Q: What does r2SCAN+rVV10 give for the (101) surface of Ba2OTe in P4/nmm (ending in Te over Ba, from the bulk band edges)?
A: The electron affinity is 3.20 eV.

Q: What does r2SCAN with HSE06 band edges give for substitutional F on the S site in Cd₄OS₃ in Pmn2₁, orthorhombic (Wyckoff site 4b, x = 0.25, y = 0.33, z = 0.11, growth conditions minimizing the defect formation energy)?
A: The formation energy with Fermi level at valence band top (charge +1) is -1.04 eV and the formation energy with Fermi level at valence band top (charge 0) is 0.71 eV.